Calculated properties

| compound | space group | functional | result |
|---|---|---|---|
| monoclinic Co2NiSe4 | C2/m, #12 | r2SCAN | mean Ni Bader volume 10.8 Å^3; mean Co Bader volume 10.3 Å^3; mean Se Bader volume 21.4 Å^3 |
| Rh6CrMo3 | P21/m, #11 | r2SCAN | mean Mo Bader volume 13.1 Å^3; mean Cr Bader volume 10.3 Å^3; mean Rh Bader volume 15.2 Å^3 |
| Zn4Pd8Ca | I4/mmm, #139 | r2SCAN | mean Ca Bader volume 12.9 Å^3; mean Pd Bader volume 17.7 Å^3; mean Zn Bader volume 11.7 Å^3 |
| In3Zn2Sr | C2/m, #12 | r2SCAN | mean Sr Bader volume 20.8 Å^3; mean Zn Bader volume 21.5 Å^3; mean In Bader volume 27.5 Å^3 |
| strontium metatantalate (SrTa2O6) | P4/mmm, #123 | r2SCAN | mean Sr Bader volume 15.1 Å^3; mean Ta Bader volume 9.1 Å^3; mean O Bader volume 14.5 Å^3 |
| In5AgMg6 | Cmmm, #65 | r2SCAN | mean Mg Bader volume 7.9 Å^3; mean Ag Bader volume 31.9 Å^3; mean In Bader volume 36.7 Å^3 |
| PbHF5 | C2/c, #15 | r2SCAN+rVV10 | mean Pb Bader volume 13.2 Å^3; mean H Bader volume 0.8 Å^3; mean F Bader volume 14.5 Å^3 |
| PuAsOSe2 | Pccm | r2SCAN | mean Pu Bader volume 18.4 Å^3; mean As Bader volume 20.5 Å^3; mean O Bader volume 11.4 Å^3; mean Se Bader volume 28.2 Å^3 |
| Al9Ca2Sr | R-3m, #166 | r2SCAN | mean Sr Bader volume 19.1 Å^3; mean Ca Bader volume 14.7 Å^3; mean Al Bader volume 22.3 Å^3 |
| CoCaKH6 | F-43m, #216 | r2SCAN | mean K Bader volume 17.1 Å^3; mean Ca Bader volume 14.5 Å^3; mean Co Bader volume 11.0 Å^3; mean H Bader volume 9.2 Å^3 |
| YNiBN | P4/nmm | r2SCAN | mean Y Bader volume 12.7 Å^3; mean Ni Bader volume 11.8 Å^3; mean B Bader volume 6.7 Å^3; mean N Bader volume 14.1 Å^3 |
| GaCs6Sb3 | P21/m, #11 | r2SCAN+rVV10 | mean Cs Bader volume 40.0 Å^3; mean Ga Bader volume 25.2 Å^3; mean Sb Bader volume 56.0 Å^3 |